DFT results

Crystal  Symmetry  Theory  Result
C₆H₁₈I₄N₂Pb  P2₁/c, No. 14  r²SCAN+rVV10  nearest neighbours (N–H) 1.03 Å; nearest neighbours (H–C) 1.09 Å; nearest neighbours (H–I) 2.60 Å; nearest neighbours (Pb–I) 3.19 Å
Ba₂Ag₃InGa₄  P4̄m2, No. 115  DFT-r2SCAN  field gradient Vzz (Ba) 3.42 ×10²¹ V/m²; field gradient's asymmetry (Ba) 0.46; quadrupole coupling size (Ba) 19.5 MHz; highest NQR line (Ba) 10.1 MHz; field gradient Vzz (In) -5.26 ×10²¹ V/m²; field gradient's asymmetry (In) 0.00
AgGa₂Al₅  I4/mmm, No. 139  DFT-r2SCAN  permittivity at 633 nm (ε1) -48; permittivity at 633 nm (ε2) 28
CoInAl₄  Pmma, No. 51  DFT-r2SCAN  elastic constant (C11) 184 GPa; elastic constant (C12) 61.8 GPa; elastic constant (C13) 48.7 GPa; elastic constant (C22) 150 GPa; elastic constant (C23) 77.5 GPa; elastic constant (C33) 165 GPa